DFT results

Crystal	Case	Method	Remark	Average initial-state Al 2p core-level shift (CLS, binding-energy scale) from pristine bulk for 2 atoms in the shell 2.8 Å from the defect center, lower in value of the shell's 2 environments [eV]	Al 2p BE shift vs. defect-free bulk in the initial-state approximation (single atom 2.8 Å from the defect centre, higher-valued of 2 environments at this distance) [eV]	Al 2p initial-state CLS (binding-energy scale, perfect-crystal reference) of one atom at a distance of 2.9 Å from the defect centre [eV]	Al 2p ΔBE (initial state, defective minus perfect crystal, 2-atom average at 3.1 Å from the defect center) [eV]	Al 2p ΔBE (initial state, defective minus perfect crystal, 2-atom average at 3.5 Å from the defect center) [eV]	Al 2p ΔBE (initial state, defective minus perfect crystal, 2-atom average at 3.7 Å from the defect center) [eV]
w-AlN	defect pair of a S-for-N substitution and a Li-for-Al substitution (S_N–Li_Al), in the q = -1 charge state	DFT (r2SCAN)	such values missed their lab check, which had only other elements	-0.21	-0.14	-0.54	-0.76	-0.78	-0.86